DFT results

With PBEsol ΔSCF on r²SCAN+rVV10 geometries, we obtain for a Ta atom (in Cl3Ta; bonded to 3 Cl, and to 3 N of the surface) of the adsorbed product of the step N-TaCl4* + H → N-TaCl3* + HCl (earlier: TaCl5 binds at N-H and loses Cl as HCl) on θ-TaN(0001), with a full layer of NH in the places of the next N (coverage 1.12 per nm²) (remark: not checked against measurements; an idealized termination; the program warned about the relaxation's electronic state; the slab is probably too thin, so it may be 0.4 eV off; the product may have lower forms; less sure for a transition metal in a compound) a XPS chemical shift of Ta 4f7/2 vs. Ta bonded to 5 Cl in TaCl5(g) (adsorbate-free surface work function added) of -6.31 eV.